r2SCAN-D4//PBE0-D3(BJ) gives gaseous ReF3 an energy of the quintet relative to the triplet of 17.3 kJ/mol and an EBS(MS = 0) − E(S = 1) of 29.6 kJ mol⁻¹.